With DFT (LDA), we obtain for Fe2BC3 [Fmm2] a density of states N(E) averaged over approximately EF ± 0.4 eV of 0.562 states/eV per atom, a DOS spin polarization near EF of -21.58 % and a largest single-site spin moment (m_max) of 1.899 μ_B. With DFT-HSE06, we obtain for SrLaAgZn [Cm] a density of states N(E) averaged over approximately EF ± 0.4 eV of 0.746 states/eV per atom. Calculations on Nb₃S₅TaTe₃ [P3m1] with DFT (LDA) yield a density of states N(E) averaged over approximately EF ± 0.4 eV of 0.698 states/eV per atom. Calculations on Fe₅Ru₄Si₃ [Imm2] with DFT-PBEsol yield a density of states N(E) averaged over approximately EF ± 0.4 eV of 0.744 states/eV per atom, a DOS spin polarization near EF of 23.91 % and a largest single-site spin moment (m_max) of 2.735 μ_B. Calculations on Hf4CoNi3Si4 [Pmm2] with DFT-PBEsol yield a density of states N(E) averaged over approximately EF ± 0.4 eV of 0.538 states/eV per atom. With DFT-PBEsol, we obtain for Mn₈Nb₃Zn [P3m1] (remark: doubtful: the average over energy may be far from the value at the Fermi level itself, and can even change the other way) a density of states N(E) averaged over approximately EF ± 0.4 eV of 1.168 states/eV per atom. Calculations on CoNi₄PtW₆ [Amm2] with DFT-r2SCAN yield a density of states N(E) averaged over approximately EF ± 0.4 eV of 0.748 states/eV per atom. With WC, we obtain for CdNi₃ [I4/mmm] (ferromagnetically ordered) a density of states N(E) averaged over approximately EF ± 0.4 eV of 1.317 states/eV per atom, a DOS spin polarization near EF of -30.89 % and a largest single-site spin moment (m_max) of 0.329 μ_B. Calculations on N₅OV₆ [I4/mmm] (at the lattice parameters of Nb₆ON₅) with DFT-PBEsol yield a density of states N(E) averaged over approximately EF ± 0.4 eV of 0.894 states/eV per atom, a DOS spin polarization near EF of -3.74 % and a largest single-site spin moment (m_max) of 0.346 μ_B. Calculations on Ag₃Au₃CoIn₅ [P3m1] with AM05 yield a density of states N(E) averaged over approximately EF ± 0.4 eV of 0.648 states/eV per atom, a DOS spin polarization near EF of -39.81 % and a largest single-site spin moment (m_max) of 1.716 μ_B. Calculations on As₂Ni₄P₂PdRh₃ [Fmm2] with HSE12 yield a density of states N(E) averaged over approximately EF ± 0.4 eV of 0.215 states/eV per atom. Calculations on Co₈Pt₃ [C2/m] with BEEF-vdW yield a density of states N(E) averaged over approximately EF ± 0.4 eV of 1.077 states/eV per atom, a DOS spin polarization near EF of -64.39 % and a largest single-site spin moment (m_max) of 1.740 μ_B.